Calculated properties

formula, theory, smallest cross-interface atomic separation [angstrom], contact potential difference V_CPD [eV]
P63/mmc NbSe2(0001) on P4/mmm FePd(101), r2SCAN+rVV10, 2.48, 1.10